We ran HSE06-D3(BJ)//r2SCAN+rVV10 on the reaction Ru(tmm)(CO)3 → Ru(tmm)(CO)2* + CO (Ru(tmm)(CO)3 = tricarbonyl(trimethylenemethane)ruthenium) at a full inhibitor layer of aniline (bound by aniline → C6H6N* + H*; 1.4 per nm²), less one molecule per cell, on dried a-SiO2 with strained, exposed Si sites and 1.4 free OH/nm² (1.45 nm² cell) (remark: not checked against measurements; an unconfirmed saddle; one patch of a glass that a learned potential made; the slab has a lower form) and found that its transition-state energy (relative to the separated reactants) is 1.16 eV, its activation barrier (from the adsorbed state) is 1.89 eV and its shift of the transition-state energy by the inhibitor (inhibited less uninhibited surface, each at its best site) is 0.01 eV.